Relaxed structures from a DFT study of the aqueous half-reaction [SbF4(OH)2]⁻ + 2 H⁺ + 2 e⁻ ⇌ [SbF4(H2O)]⁻ + H2O

They can include metastable forms and fragments. Learned potentials proposed many of the starting structures.

A dissolved species (4 F, 2 H, 2 O and 1 Sb atoms, charge -1, singlet), relaxed in B3LYP-D4 in a continuum of water:
9
pbc="F F F"
Sb 0.176 -0.062 -0.33
F -1.267 -0.221 -1.645
F 1.758 0.173 0.811
F 1.172 -1.416 -1.331
F 1.004 1.226 -1.557
O -0.848 1.37 0.555
O -0.503 -1.559 0.753
H -0.363 1.716 1.325
H -1.129 -1.226 1.419

A dissolved species with 12 outer waters (4 F, 26 H, 14 O and 1 Sb atoms, charge -1, singlet), relaxed in B3LYP-D4 in a continuum of water:
45
pbc="F F F"
Sb 1.467 2.098 0.184
F 0.191 2.897 -1.087
F 2.946 1.39 1.257
F 2.408 1.361 -1.383
F 2.568 3.687 -0.133
O 0.586 2.992 1.684
O 0.49 0.398 0.235
H 0.714 2.48 2.538
H -0.326 0.441 0.813
O -0.25 -0.821 3.579
H -0.724 -1.26 4.302
H -0.942 -0.516 2.941
O 1.469 -1.84 1.595
H 1.291 -1.043 1.05
H 0.922 -1.672 2.392
O 0.904 1.648 3.978
H 0.435 2.095 4.699
H 0.488 0.753 3.916
O 2.134 -3.857 -2.28
H 1.742 -3.191 -2.894
H 2.098 -4.697 -2.762
O -2.206 3.008 1.617
H -1.228 3.118 1.611
H -2.44 2.916 0.664
O -2.59 2.426 -1.102
H -1.626 2.499 -1.235
H -2.765 1.461 -1.034
O 0.904 -1.822 -3.734
H 0.266 -1.629 -2.997
H 0.358 -2.128 -4.475
O 0.264 -3.563 -0.219
H 0.962 -3.756 -0.887
H 0.717 -3.038 0.484
O -0.639 -1.351 -1.56
H -0.158 -0.657 -1.05
H -0.418 -2.187 -1.072
O -3.009 -0.333 -0.721
H -2.233 -0.809 -1.114
H -3.798 -0.84 -0.966
O -1.798 0.293 1.671
H -2.035 1.247 1.779
H -2.363 -0.03 0.931
O 1.769 0.842 -4.065
H 1.484 -0.096 -4.006
H 1.968 1.086 -3.143

A dissolved species (4 F, 2 H, 1 O and 1 Sb atoms, charge -1, singlet), relaxed in B3LYP-D4 in a continuum of water:
8
pbc="F F F"
Sb -0.81 -0.111 -0.585
F -1.176 -1.607 0.867
F -0.609 1.029 1.043
F -0.706 1.771 -1.549
F -2.803 0.224 -0.508
O 1.877 -0.138 0.034
H 2.248 -0.97 -0.301
H 1.978 -0.197 0.998

A dissolved species (4 F, 2 H, 1 O and 1 Sb atoms, charge -1, singlet), relaxed in B3LYP-D4 in a continuum of water:
8
pbc="F F F"
Sb -0.02 0.745 -0.677
F 1.214 2.147 0.325
F 0.971 1.319 -2.343
F 1.501 -0.478 -0.247
F -0.644 -0.906 -1.841
O -0.768 -0.626 1.613
H -0.516 -1.56 1.522
H -1.738 -0.64 1.648

A dissolved species with 12 outer waters (4 F, 24 H, 12 O and 1 Sb atoms, charge -1, singlet), relaxed in B3LYP-D4 in a continuum of water:
41
pbc="F F F"
Sb -0.457 1.726 1.613
F -2.27 0.809 1.468
F 0.378 -0.201 1.217
F -0.44 1.792 -0.384
F -1.537 3.568 1.301
O -3.02 4.529 3.347
H -2.471 4.208 2.598
H -2.711 5.433 3.507
O 0.484 -1.492 -2.969
H 0.27 -2.417 -2.718
H 1.087 -1.2 -2.244
O 0.323 5.115 0.088
H -0.463 4.704 0.514
H 0.45 5.96 0.546
O 2.062 -0.854 -0.78
H 1.422 -0.583 -0.083
H 2.286 -1.78 -0.542
O -1.592 0.189 -2.341
H -0.867 -0.431 -2.607
H -1.17 0.795 -1.7
O 0.189 -2.854 1.805
H -0.594 -3.128 1.264
H 0.228 -1.88 1.688
O 1.758 2.99 0.968
H 1.392 3.849 0.624
H 2.22 3.217 1.792
O -1.865 -3.564 0.113
H -1.282 -3.762 -0.652
H -2.281 -2.69 -0.091
O 0.077 -4.045 -1.871
H 0.143 -4.882 -2.354
H 0.861 -4.015 -1.27
O -3.017 -1.11 -0.373
H -2.799 -0.498 0.359
H -2.555 -0.703 -1.147
O 2.056 -3.55 -0.032
H 2.734 -4.158 0.299
H 1.444 -3.368 0.733
O 3.515 1.548 -0.74
H 3.097 0.66 -0.777
H 2.916 2.071 -0.169

A dissolved species with 12 outer waters (4 F, 26 H, 13 O and 1 Sb atoms, charge -1, singlet), relaxed in B3LYP-D4 in a continuum of water:
44
pbc="F F F"
Sb -0.081 0.517 -1.232
F 1.979 0.449 -0.537
F 0.732 1.07 -3.028
F 0.408 -1.351 -1.772
F -1.829 0.048 -2.34
O -0.59 -0.774 0.942
H -0.289 -1.713 1.047
H -1.578 -0.793 1.037
O -3.32 -1.996 -1.417
H -2.849 -1.24 -1.84
H -2.609 -2.674 -1.323
O 0.439 1.185 2.536
H 0.19 1.024 3.459
H 0.089 0.407 2.034
O -1.01 3.172 1.374
H -0.486 2.478 1.855
H -1.267 3.814 2.053
O 0.138 -3.379 1.238
H -0.053 -3.774 2.101
H 1.101 -3.557 1.056
O 3.099 2.763 0.166
H 3.275 2.729 1.118
H 2.725 1.878 -0.056
O 0.847 4.297 -0.382
H 1.666 3.794 -0.164
H 0.162 3.923 0.218
O 2.733 -3.791 0.645
H 2.822 -4.537 0.031
H 3.072 -3.004 0.144
O -3.349 2.005 0.328
H -2.52 2.378 0.699
H -3.342 1.059 0.582
O -1.066 -3.624 -1.26
H -0.768 -3.701 -0.327
H -0.53 -2.874 -1.587
O 3.638 -1.62 -0.722
H 3.028 -0.846 -0.653
H 4.491 -1.299 -0.394
O -3.293 -0.746 0.959
H -3.827 -1.172 1.646
H -3.42 -1.279 0.126
O 0.391 3.852 -3.076
H 0.527 4.009 -2.11
H 0.524 2.89 -3.176
